Simulation summary

compound, system, functional, remark, result
bilayer of MoSSe (S-Mo-Se from the bottom) in AbA CbC stacking, "registry given bottom first, anions in caps", HSE06-D3(BJ) on r²SCAN+rVV10 geometries, "not checked against measurements; sensitive to the layer spacing, which this method didn't relax", energy relative to AbA BaB stacking 23.01 meV per unit cell
bilayer of WSSe (S-W-Se from the bottom) on MoSSe (S-Mo-Se from the bottom) in AbA CbC stacking, "stacking written from the bottom layer up, anion sites capitalized, lattice mismatch fully accommodated by strain", LDA, not checked against measurements, energy relative to AbA BaB stacking 31.13 meV per unit cell; interlayer spacing between the facing atomic planes 3.130 Å; electrostatic potential step (vacuum above minus below) 1334.8 mV; interlayer shear mode of rigid layers 12.1 cm-1; interlayer breathing mode of rigid layers 25.5 cm-1
bilayer of H-MoSTe (Te-Mo-S from the bottom) on WSe2 midway between AbA BaB and AbA CbC stacking, "stacking written from the bottom layer up, anion sites capitalized, lattice mismatch fully accommodated by strain", rev-vdW-DF2 in Quantum ESPRESSO on VASP's geometries, not checked against measurements; sensitive to the choice of valence shells, energy relative to AbA BaB stacking 27.98 meV per unit cell
two-layer vdW heterostructure stacked AbA CbC with WSe₂ beneath MoSSe (S-Mo-Se from the bottom), "stacking written from the bottom layer up, anion sites capitalized, lattice mismatch fully accommodated by strain", optB86b-vdW, not checked against measurements; sensitive to the choice of valence shells, energy relative to AbA BaB stacking 17.31 meV per unit cell; interlayer spacing between the facing atomic planes 3.157 Å